Calculated properties

When the step in which adsorbed CCHCHCHO and adsorbed O react to give adsorbed CCHCHCO and adsorbed OH on W(110) is calculated with r2SCAN+rVV10//rev-vdW-DF2 (remark: not checked against measurements), the reaction energy (each species adsorbed separately) is 0.57 eV.

We ran r2SCAN+rVV10 on HfCl4 adsorbed on a full inhibitor layer of (dimethylamino)trimethylsilane (bound by SiMe3(NMe2) + H* → SiC3H9* + C2H7N; 3.4 per nm²) on amorphous InGaZnO4 surface with an OH density of 6.9 nm⁻² (1.16 nm² supercell) (remark: one patch of a glass that a learned potential made; the slab has a lower form) and found that its shortest distance from the molecule's Hf to an inhibitor's H is 2.85 Å, its height of the precursor's Hf above the undisturbed layer's top heavy atom is 3.0 Å and its net Bader charge of the adsorbed molecule is -0.01 e.

We ran r2SCAN on the N_O–Va_O pair in monoclinic zirconia in P21/c (minimum-energy geometry along the jump path) (remark: a rival form or path lies close; not checked against measurements) and found that its lowest principal value of the elastic dipole (positive if it expands the crystal) (charge -1, Fermi level at the valence band top) is -0.9 eV, its middle principal value of the elastic dipole (positive if it expands the crystal) (charge -1, Fermi level at the valence band top) is 0.2 eV and its highest principal value of the elastic dipole (positive if it expands the crystal) (charge -1, Fermi level at the valence band top) is 5.7 eV.

When one CO2 molecule in densified amorphous SiO2 (at one cell's bottleneck, in a ring of 9 Si and 9 O atoms, centred 1.95 Å from the nearest atom of the undisturbed glass, closest contact C to O 2.35 Å) is calculated with r2SCAN+rVV10 (remark: not checked against measurements; the glass is a bond-switching model), the barrier to permeation (highest point of the easiest path through the glass, relative to the free gas) is 1.27 eV, the barrier to diffusion (highest point of the easiest path through the glass, relative to the lowest site) is 1.60 eV and the zero-point correction to the barrier to permeation is 0.05 eV.

When a C atom (bonded to 3 H and N; one of 8 alike) of intact adsorbed Zr(NMe2)4 on hydroxyl-terminated α-Al2O3(0001) at a bridging OH coverage of 15.3 nm⁻² (θ = 0.73 nm⁻²) is calculated with r2SCAN on r2SCAN+rVV10 geometries, the Bader charge of C (ground state) is 0.34 e, the Bader charge of C (with the core hole, counting its charge) is -0.77 e, the adsorbate's gain of Bader electrons with the core hole (which overstates the charge transfer) is 0.09 and the range of the initial-state C 1s shifts over the like atoms (highest less lowest) is 0.56 eV.

When an inhibitor layer of butyltrihydroxysilane (bound by Si(nBu)(OH)3 → SiC4H11O3* + ½ H2) on bare ruthenium(0001) (1.57 nm² supercell) is calculated with rev-vdW-DF2//r2SCAN+rVV10 (remark: r2SCAN+rVV10 missed its lab check on layers' densities and losses), the reaction energy per added molecule (from 0 to 0.6 per nm²) is -1.52 eV, the reaction energy per added molecule (from 0.6 to 1.3 per nm²) is -1.70 eV, the reaction energy per added molecule (from 1.3 to 1.9 per nm²) is -2.39 eV, the reaction energy per added molecule (from 1.9 to 2.5 per nm²) is -1.97 eV, the reaction energy per added molecule (from 2.5 to 3.2 per nm²) is -2.01 eV and the reaction energy per added molecule (from 3.2 to 3.8 per nm²) is -2.50 eV.

We ran PBE0-D3(BJ)/SMD//B3LYP-D4 on Ge–Ge bond oxidation in GeH2(OH)-GeH3 (a germanium cluster model) by H2O2 in aqueous solution (3 additional H2O treated explicitly, etchant at 1 mol dm⁻³, oxidation in one elementary step as an alternative to the lowest route found) (remark: this method missed its lab check; ωB97M-V's barriers for Ge and SiGe are far above those from measured etch rates) and found that its Gibbs energy barrier at 25 °C (largest rise from the reactants or any minimum reached first) is 143.7 kJ/mol.

We ran r2SCAN+rVV10 on initially bare wurtzite ZnO(10-10), after adsorbing 1.5 HBr per nm² (1.34 nm² cell) and found that its mean Bader charge before the modification (surface Zn bonded to 1 Br of the added atoms) is 1.24 e, its mean Bader charge after the modification (surface Zn bonded to 1 Br of the added atoms) is 1.25 e, its mean length of the intact back bonds to O before the modification (surface Zn bonded to 1 Br of the added atoms) is 1.888 Å and its mean length of the intact back bonds to O after the modification (surface Zn bonded to 1 Br of the added atoms) is 1.966 Å.

We ran HSE06 (partly with r2SCAN force constants) + T-matrix and Boltzmann transport on a Ca_Si center in 4H-silicon carbide (4H, Si(k) site, q = -2, defect concentration 1×10²⁰ cm⁻³, free-carrier scattering neglected, directionally averaged) (remark: the same calculation in r2SCAN missed its lab check on dopants that give free carriers; from a small supercell, whose images affect the defect strongly) and found that its lattice thermal conductivity at 300 K (with only the defect's mass change) is 406 W/(m K).

We ran ωB97M(2)//PBE0-D3(BJ) on the gas-phase reaction SiMe3(NHSiMe3) + H2O → SiMe3(OH) + SiMe3(NH2) (remark: not checked against measurements; the barrier from the reactants' complex may be much higher) and found that its activation enthalpy at 298 K (one step, from separated reactants) is 113.5 kJ/mol.

When gaseous N2O (name: nitrous oxide) is calculated with binary-encounter-Bethe (BEB) theory on Hartree-Fock orbitals with an ωB97M-V threshold (remark: not checked against measurements), the electron energy at the peak of the ionization cross section is 101 eV.

When (cyclopentadienyl)trimethoxohafnium adsorbed on OH/NH-covered β-Si3N4(0001), with 6.0 OH nm⁻² and 6.0 NH nm⁻² (1.50 nm² supercell) is calculated with transition-state theory on ωB97M-V//r2SCAN+rVV10 (remark: not checked against measurements; the slab has a lower form), the Arrhenius activation energy of molecular desorption (250 °C) is 1.23 eV, the log10 of the rate constant of molecular desorption in s⁻¹ (150 °C) is 7.1, the log10 of the rate constant of molecular desorption in s⁻¹ (250 °C) is 9.9 and the log10 of the rate constant of molecular desorption in s⁻¹ (350 °C) is 11.8.

We ran r2SCAN + spin-orbit coupling on RuSb (ruthenium antimonide) in Pnma (remark: not checked against measurements) and found that its squared Drude plasma energy (along a) is 9.01 eV², its squared Drude plasma energy (along b) is 19.6 eV² and its squared Drude plasma energy (along c) is 11.7 eV².

We ran r2SCAN+rVV10 on the etch step *SnF + HF(g) → *SnF-F + H (on 1 O) (HF splitting its H-F bond) on fluorinated rutile SnO2(110), with 4.7 terminal F and 4.7 bridging F per nm² (1.29 nm² surface cell) (remark: sensitive to the slab's thickness) and found that its highest occupied level of the slab (before the step, relative to vacuum) is -9.97 eV, its lowest unoccupied level of the slab (before the step, relative to vacuum) is -7.81 eV and its change in the cell's outward dipole (at the transition state, from the surface before the step) is 0.19 e Å.

We ran r2SCAN + Boltzmann transport on RhAl(110) (CsCl structure type) covered by a thin melt-quenched TiN overlayer (areal atomic density of layer 44 nm⁻², 2 samples averaged, 100 Å² periodic surface cell) (remark: this method missed its lab check on pure metals; a learned potential made the layer; so thin a layer can crystallize, which makes the result depend on the cell; a wider cell would probably scatter more) and found that its diffuseness 1 - p of electron scattering (share of drift momentum lost, 0 if specular) is 0.498, its added resistivity times thickness per surface of a thick film (averaged over current directions) is 14.08 μΩ cm nm, its added resistivity times thickness per surface of a thick film (current along [001]) is 16.27 μΩ cm nm and its added resistivity times thickness per surface of a thick film (current along [1-10]) is 11.97 μΩ cm nm.

We ran PBE0-D3(BJ)//ωB97X-D3(BJ) on dissociative electron ionisation of an isolated GeH3(CF3) molecule into GeH2(CF3)⁺, atomic hydrogen and 2 outgoing electrons (remark: not checked against measurements) and found that its thermochemical threshold energy at 0 K is 11.87 eV.

We ran ωB97X-D3(BJ) on gaseous SiH(OH)⁺ (doublet, cation of: hydrido(hydroxo)silicon) and found that its Si-H distance (center to ligand) is 1.501 Å, its Si-O distance is 1.569 Å and its H-Si-O angle is 112 degrees.

When gaseous PdCpF (name: (cyclopentadienyl)fluoropalladium) is calculated with PBE0-D3(BJ)//ωB97X-D3(BJ) (remark: a ground state's spin is unsure), the electronic energy of the singlet relative to the triplet is 0.20 eV.

When interstitial germanium diffusion in cobalt disilicide in Fm-3m is calculated with r2SCAN, the magnetic moment of Ge (at the transition state) is 0.0 μB, the relaxation volume (at the transition state) is 19.2 Å³, the shortest Ge-Co distance (at the transition state) is 2.30 Å and the shortest Ge-Si distance (at the transition state) is 2.67 Å.

We ran HSE06 on r2SCAN geometries on an O atom (bonded to 1 In and 3 Zn; 2.98 Å from the defect) at an O vacancy (charge +2; the missing O was bonded to 2 In and 1 Zn; nearest metals In at 2.1 Å, Zn at 2.2 Å, In at 2.3 Å, Zn at 2.9 Å and In at 2.9 Å) in In-Zn-O in the amorphous phase (In:Zn at. ratio 1:1) (remark: such values missed their lab check; a learned potential made the glass) and found that its quadrupole coupling C_Q of ¹⁷O is -2.21 MHz.

We ran PBEsol + Boltzmann transport with electron-phonon scattering on Li2MgTl intermetallic in Fm-3m (remark: the same calculation in r2SCAN missed its lab check on Hall coefficients for a constant mean free path) and found that its ordinary weak-field Hall coefficient at 295 K (negative if electron-like) is 1.07 ×10⁻¹⁰ m³/C and its phonon-limited Hall mobility at 295 K is 9.8 cm²/(V s).

When Dy-doped monoclinic Hf0.5Zr0.5O2 (P21/c) with Dy on 6.25% of cation sites and charge-compensating vacancies on 1.56% of O sites (unstressed, disorder represented by a single Hf15Zr15Dy2O63 quasirandom cell) is calculated with r2SCAN+rVV10, the effective coordination number of Dy is 6.8, the mean bond length of Dy is 2.276 Å, the effective coordination number of Hf is 6.6, the mean bond length of Hf is 2.123 Å, the effective coordination number of Zr is 6.6 and the mean bond length of Zr is 2.138 Å.

We ran r2SCAN+rVV10 on wurtzite AlN with Mg on 16.7% of the cation sites and Ta on 8.33% of the cation sites ((0001) film at 0% biaxial strain, one quasi-random Al36Mg8Ta4N48 cell, uniform polarization reversal through the layered hexagonal structure) and found that its volume per cation site (at the transition state) is 19.39 Å³, its c/a ratio (at the transition state) is 1.393 and its theoretical band gap (at the transition state) is 0.8 eV.

We ran r2SCAN+rVV10 on Al-doped monoclinic HfO2 (P21/c) with Al on 6.25% of cation sites and charge-compensating vacancies on 1.56% of O sites (epitaxial constraint: polar phase (001), biaxial strain -3%, orientation of lowest energy for this phase, 1 SQS, Hf30Al2O63) (remark: not checked against measurements) and found that its theoretical band gap (counting any defect levels) is 4.3 eV.

When an isolated pair of neutral K and La atoms (lowest electronic state found, classical scattering by the repulsive part of the potential, by centre-of-mass energy) is calculated with scalar-relativistic MP2 (remark: not checked against measurements; less sure, as one determinant describes the pair poorly), the momentum-transfer cross section (at 3000 eV) is 0.725 Å².

We ran ωB97X-D3(BJ) on gaseous GeCl2I2⁻ (doublet, anion of: dichlorodiiodogermane) and found that its Hirshfeld charge on the Ge atom is 0.17 e, its Hirshfeld charge on each Cl atom is -0.26 e, its Hirshfeld charge on each I atom is -0.32 e, its Hirshfeld spin population on the Ge atom is 0.27, its Hirshfeld spin population on each Cl atom is 0.06 and its Hirshfeld spin population on each I atom is 0.31.

When an O atom (bonded to 3 In and 1 Zn; 3.54 Å from the defect) at interstitial H (charge +1; as a hydroxyl; nearest metals Zn at 2.3 Å, In at 2.6 Å, In at 2.7 Å, In at 2.8 Å and In at 2.8 Å) in amorphous In-Zn oxide (In:Zn = 2:1) is calculated with HSE06 on r2SCAN geometries (remark: such values missed their lab check; a learned potential made the glass), the quadrupole coupling C_Q of ¹⁷O is -3.62 MHz.

We ran HSE06 on Ge_S point defect in suspended monolayer 2H-WS2 (remark: a charge is only barely stable) and found that its most stable charge with Fermi level in mid gap is 0.00 e, its highest stable charge is 1 e and its lowest stable charge is -1 e.

We ran rev-vdW-DF2 on CH3C(CH3)N* on Si-terminated Mo3Si(110) and found that its shortest bond from adsorbate N to surface Si is 1.79 Å, its shortest bond from adsorbate N to surface Mo is 2.19 Å, its C-C bond length within the adsorbate is 1.50 Å and its C-N bond length within the adsorbate is 1.29 Å.

We ran PBEsol + transition-state theory with r2SCAN vibrations on palladium silicide in P-62m (stoichiometric compound) (remark: the same calculation in r2SCAN missed its lab check on diffusion in compounds; the vibrations may not be converged with the k-points; a lower path may exist; may depend on the cell's size; the crystal distorts easily, so it may depend on the cell; may be far off, as the crystal is nearly unstable) and found that its log10 of the net-transport (not tracer) diffusivity of Si in cm²/s at 100 °C (in the basal plane) is -51.3, its log10 of the net-transport (not tracer) diffusivity of Si in cm²/s at 300 °C (in the basal plane) is -34.9 and its log10 of the net-transport (not tracer) diffusivity of Si in cm²/s at 400 °C (in the basal plane) is -30.2.

We ran r2SCAN+rVV10 on a neutral O atom on N's site in H-covered GaN(0001)-2×2 with N adatoms (1.05 nm² cell) (remark: this method missed its lab check; the polar slab has an unscreened field) and found that its segregation energy from the sixth atomic layer to the second atomic layer (negative if favourable) is -0.70 eV and its segregation energy from the sixth atomic layer to the fourth atomic layer (negative if favourable) is -0.30 eV.

When the gas-phase dissociative electron attachment e⁻ + Ge(OMe)4 → Ge(OMe)3 + OCH3⁻ is calculated with r2SCAN-D4//ωB97X-D3(BJ) (remark: not checked against measurements), the thermochemical threshold energy at 0 K is 2.13 eV.